Simulation summary

intermetallic Ca₆Ni₃Pd₂Rh in Immm, no. 71 by PBEsol → density of states within about 0.4 eV of the Fermi energy 0.517 states/eV per atom, highest Γ-point phonon frequency of the simulation cell 236.9 cm⁻¹, mixing energy relative to Ca₂NiPd and Ca₂NiRh in the Fm-3m structure 3.203 meV per atom
molybdenum (Mo) by HISS → density of states within about 0.4 eV of the Fermi energy 0.418 states/eV per atom
CuGe₂Sb₂As in Cm, no. 8 by r²SCAN → density of states within about 0.4 eV of the Fermi energy 0.104 states/eV per atom, highest Γ-point phonon frequency of the simulation cell 256.8 cm⁻¹, mixing energy relative to CuGe₂As₃ and CuGe₂Sb₃ in the Imm2 structure -5.581 meV per atom
Ti6Nb3NiPd2 in Cmmm by r2SCAN+rVV10 → density of states within about 0.4 eV of the Fermi energy 0.978 states/eV per atom
intermetallic La₈AgAuAl₂ in I4/mmm, no. 139 by vdW-DF-C09 → density of states within about 0.4 eV of the Fermi energy 1.027 states/eV per atom
VWN₂ (vanadium tungsten nitride) in P-62m, no. 189 by SCAN+rVV10 → density of states within about 0.4 eV of the Fermi energy 0.489 states/eV per atom
Nb₆CN₅ in Amm2, no. 38 by HSEsol → density of states within about 0.4 eV of the Fermi energy 0.096 states/eV per atom
MgZn₅Te₆ (magnesium zinc telluride) in P-31m, no. 162 by WC → density of states within about 0.4 eV of the Fermi energy 0.356 states/eV per atom
intermetallic La₃YCo₄ in Imm2, no. 44 by PBEsol → density of states within about 0.4 eV of the Fermi energy 0.784 states/eV per atom, spin polarisation of the electronic states near the Fermi level -5.52 %, G_VRH 22.81 GPa, Hill-averaged Young's modulus 62.43 GPa, highest Γ-point phonon frequency of the simulation cell 292.5 cm⁻¹, maximum atom-resolved spin moment 0.705 μB
B1 yttrium monoselenide by LDA → density of states within about 0.4 eV of the Fermi energy 0.433 states/eV per atom
intermetallic Zr₂Pd in C2/m, no. 12 by HSE06 → density of states within about 0.4 eV of the Fermi energy 0.557 states/eV per atom
Ta₃P₅ (tantalum phosphide) in Cmcm, no. 63 by HSE06 → density of states within about 0.4 eV of the Fermi energy 0.333 states/eV per atom